Simulation summary

Task: estimate the transition-state theory on HSE06-D3(BJ)//r2SCAN+rVV10 result for the reaction O-H* + Hf(NEtMe)4 → O-Hf(NEtMe)3* + HNEtMe (Hf(NEtMe)4 = tetrakis(ethylmethylamido)hafnium) at a full inhibitor layer of trimethoxy(propyl)silane (bound by Si(nPr)(OMe)3 + H* → SiC5H13O2* + CH4O; 2.5 per nm²) on amorphous HfO2 surface bearing 6.7 OH groups per nm² (1.19 nm² cell, gas at 10 Pa) (remark: not checked against measurements; from a constrained structure, not a true saddle; one patch of a glass that a learned potential made; the final products' energy is unknown; with estimated vibrations).
Answer: log10 of the net rate per site in s⁻¹ at 150 °C, for this reaction in the absence of competing ones -46.8, log10 of the net rate per site in s⁻¹ at 250 °C, for this reaction in the absence of competing ones -39.2 and log10 of the net rate per site in s⁻¹ at 350 °C, for this reaction in the absence of competing ones -34.1

Q: What does transition-state theory on optB88-vdW//r2SCAN+rVV10 give for the reaction [C3H8Si]H* + RuO4 → [C3H8Si]ORuO2(OH)* at a full inhibitor layer of (dimethylamino)trimethylsilane (bound by SiMe3(NMe2) + H* → SiC3H9* + C2H7N; 2.8 per nm²), less one molecule per cell, on amorphous SiO2 surface bearing 4.1 OH groups per nm² (1.45 nm² cell, gas at 10 Pa) (remark: not checked against measurements; one patch of a glass that a learned potential made; the slab has a lower form; with estimated vibrations)?
A: The log10 of the net rate per site in s⁻¹ at 150 °C, for this reaction in the absence of competing ones is -9.3, the log10 of the net rate per site in s⁻¹ at 250 °C, for this reaction in the absence of competing ones is -7.8 and the log10 of the net rate per site in s⁻¹ at 350 °C, for this reaction in the absence of competing ones is -8.2.

Q: What does transition-state theory on rev-vdW-DF2//r2SCAN+rVV10 give for the reaction MoOCl4 → MoOCl3* + Cl* at a full inhibitor layer of butylphosphonic acid (bound by BuPO3H2 → PC4H10O3* + ½ H2; 5.4 per nm²), less one molecule per cell, on clean (110) facet of W (1.48 nm² cell, gas at 10 Pa) (remark: not checked against measurements; a product has no bond to the surface, and might desorb; each molecule is taken to wait as the bound ion; the adsorbed precursor is ionized, so this holds only at about one per cell; the inhibitors move aside, over an unknown barrier; the product can fall back, so it assumes a further step that takes 1 s; the reference layer relaxed to a lower form; with estimated vibrations)?
A: The log10 of the net rate per site in s⁻¹ at 250 °C, for this reaction in the absence of competing ones is -0.4, the log10 of the net rate per site in s⁻¹ at 400 °C, for this reaction in the absence of competing ones is -0.5 and the log10 of the net rate per site in s⁻¹ at 550 °C, for this reaction in the absence of competing ones is -0.7.

Q: What does transition-state theory on r2SCAN+rVV10 give for the reaction [C5H14NSi]* + Ru(EtCp)(NC4H4) → EtCp* + [C5H14NSi]Ru(NC4H4)* (Ru(EtCp)(NC4H4) = (ethylcyclopentadienyl)(pyrrolyl)ruthenium) at a full inhibitor layer of (dimethylamino)trimethylsilane (bound by SiMe3(NMe2) → SiC5H14N* + ½ H2; 1.9 per nm²) on clean (0001) facet of Ru (1.57 nm² cell, gas at 10 Pa) (remark: not checked against measurements; from a constrained structure, not a true saddle; the final products' energy is unknown; with estimated vibrations)?
A: The log10 of the net rate per site in s⁻¹ at 150 °C, for this reaction in the absence of competing ones is -51.5, the log10 of the net rate per site in s⁻¹ at 250 °C, for this reaction in the absence of competing ones is -41.7 and the log10 of the net rate per site in s⁻¹ at 350 °C, for this reaction in the absence of competing ones is -35.0.

Q: What does transition-state theory on r2SCAN+rVV10 give for the reaction O-H* + MoF6 → O-MoF5* + HF on β-Si3N4(0001) surface with OH and NH densities of 6.0 and 6.0 nm⁻², respectively (1.50 nm² cell, gas at 10 Pa) (remark: this method missed its lab check on sticking probabilities; includes a surface proton's move; the slab has a lower form)?
A: The log10 of the net rate per site in s⁻¹ at 150 °C, for this reaction in the absence of competing ones is -3.8, the log10 of the net rate per site in s⁻¹ at 250 °C, for this reaction in the absence of competing ones is -3.1, the log10 of the net rate per site in s⁻¹ at 350 °C, for this reaction in the absence of competing ones is -2.5 and the log10 of the net rate per site in s⁻¹ at 450 °C, for this reaction in the absence of competing ones is -2.1.

Task: estimate the transition-state theory on ωB97M-V//r2SCAN+rVV10 result for the reaction O-[C4H12NSi]* + HfCl4 → O-HfCl3* + [C4H12NSi]Cl* at a full inhibitor layer of (dimethylamino)trimethylsilane (bound by SiMe3(NMe2) → SiC4H12N* + CH3*; 0.9 per nm²) on adsorbate-free amorphous Al2O3 (1.11 nm² cell, gas at 10 Pa) (remark: not checked against measurements; from a constrained structure, not a true saddle; one patch of a glass that a learned potential made; the product can fall back, so it assumes a further step that takes 1 s; with estimated vibrations).
Answer: log10 of the net rate per site in s⁻¹ at 150 °C, for this reaction in the absence of competing ones -16.9, log10 of the net rate per site in s⁻¹ at 250 °C, for this reaction in the absence of competing ones -11.2 and log10 of the net rate per site in s⁻¹ at 350 °C, for this reaction in the absence of competing ones -8.6

Task: estimate the transition-state theory on rev-vdW-DF2//r2SCAN+rVV10 result for the reaction CoCp2 → C10H9Co* + H* (by C-H scission; CoCp2 = bis(cyclopentadienyl)cobalt) at a full inhibitor layer of aniline (bound by aniline → C6H6N* + ½ H2; 5.4 per nm²) on clean (111) facet of Cu (1.48 nm² cell, gas at 10 Pa) (remark: not checked against measurements; a structure isn't fully relaxed; a surface atom is drawn up, over an unknown barrier; from a constrained structure, not a true saddle; the final products' energy is unknown; with estimated vibrations).
Answer: log10 of the net rate per site in s⁻¹ at 150 °C, for this reaction in the absence of competing ones -27.0, log10 of the net rate per site in s⁻¹ at 250 °C, for this reaction in the absence of competing ones -22.1 and log10 of the net rate per site in s⁻¹ at 350 °C, for this reaction in the absence of competing ones -18.7

Q: What does transition-state theory on r2SCAN+rVV10 give for the reaction C5H4N* + H2 → pyridine + H* at a full inhibitor layer of pyridine (bound by pyridine → C5H4N* + ½ H2; 4.5 per nm²) on clean TiN(100) surface (1.78 nm² cell, gas at 10 Pa) (remark: this method missed its lab check on layers' densities and losses)?
A: The log10 of the net rate per site in s⁻¹ at 150 °C, for this reaction in the absence of competing ones is -3.2, the log10 of the net rate per site in s⁻¹ at 250 °C, for this reaction in the absence of competing ones is -2.1, the log10 of the net rate per site in s⁻¹ at 350 °C, for this reaction in the absence of competing ones is -1.3 and the log10 of the net rate per site in s⁻¹ at 450 °C, for this reaction in the absence of competing ones is -0.8.